{"formula": "Zn diffusion along the Σ11 (113)[1-10] symmetric tilt grain boundary in fcc Cu", "xc": "RPBE", "remark": "the same calculation in r2SCAN missed its lab check", "ΔE_sub of Zn relative to the most stable Zn state there [eV]": 0.00, "ΔE(Zn_Cu–V_Cu) vs. the lowest-energy Zn configuration there [eV]": 0.77, "Zn interstitial(cy) energy relative to the Zn ground-state configuration there [eV]": 1.77}